Crystal, Space group, Theory, Result, observed
BiBa2I, R-3m, r²SCAN+rVV10, mass density 5.50 g/cm^3; energy above the convex hull of competing phases -15 meV/atom; cohesive energy (E_coh) 3.70 eV per atom, -
WOBr3, P42/mnm, r²SCAN+rVV10, mass density 5.94 g/cm^3; energy above the convex hull of competing phases -24 meV/atom; cohesive energy (E_coh) 4.23 eV per atom, WOBr3 (phase not stated): density 5.87 g/cm³
CrMnO3, Pbcn, DFT-r2SCAN, mass density 5.18 g/cm^3; cohesive energy (E_coh) 5.23 eV per atom, -
TiGeSe3, P-1, r²SCAN+rVV10, mass density 5.15 g/cm^3; cohesive energy (E_coh) 4.22 eV per atom, -
GeTe, Pnma, r²SCAN+D4, mass density 5.91 g/cm^3, GeTe (R3m): density 6.14 g/cm³
SrP2O3N2, Pmc21, DFT-PBE, mass density 3.22 g/cm^3; energy above the convex hull of competing phases 54 meV/atom; cohesive energy (E_coh) 5.33 eV per atom, -
CdNaCsO2, C2/c, DFT-r2SCAN, mass density 5.27 g/cm^3; energy above the convex hull of competing phases -29 meV/atom; cohesive energy (E_coh) 3.02 eV per atom, -
ScZnPS, P63mc, r²SCAN+rVV10, mass density 3.76 g/cm^3; energy above the convex hull of competing phases 31 meV/atom; cohesive energy (E_coh) 4.44 eV per atom, -
ordered Sr0.5Ca0.5NbO3, Pmc21, DFT-r2SCAN, mass density 5.37 g/cm^3; energy above the convex hull of competing phases 56 meV/atom; cohesive energy (E_coh) 6.44 eV per atom; total DOS at the Fermi energy 0.30 per eV per atom, -
SrYNiGe3, Cmmm, DFT-r2SCAN, mass density 5.87 g/cm^3; cohesive energy (E_coh) 4.41 eV per atom; total DOS at the Fermi energy 0.349 per eV per atom, -
FeMgNa2H6, P-3m1, DFT-r2SCAN, mass density 1.95 g/cm^3; energy above the convex hull of competing phases 3 meV/atom; cohesive energy (E_coh) 2.52 eV per atom, -
InZrCu2, Fm-3m, DFT-PBE, mass density 8.28 g/cm^3; energy above the convex hull of competing phases -36 meV/atom; cohesive energy (E_coh) 4.13 eV per atom; total DOS at the Fermi energy 0.35 per eV per atom, -
SrBaSb, I4/mmm, r²SCAN+rVV10, mass density 4.77 g/cm^3; energy above the convex hull of competing phases -10 meV/atom; cohesive energy (E_coh) 3.44 eV per atom; total DOS at the Fermi energy 0.24 per eV per atom, -
FeRbCl3, C2/c, r²SCAN+U, mass density 3.13 g/cm^3; energy above the convex hull of competing phases -18 meV/atom, -
AlMgTh, Imma, DFT-r2SCAN, mass density 6.64 g/cm^3; energy above the convex hull of competing phases 39 meV/atom; cohesive energy (E_coh) 3.96 eV per atom; total DOS at the Fermi energy 0.89 per eV per atom, -
VMnCuO5, C2/c, DFT-r2SCAN, mass density 4.36 g/cm^3; energy above the convex hull of competing phases 49 meV/atom; cohesive energy (E_coh) 5.16 eV per atom, -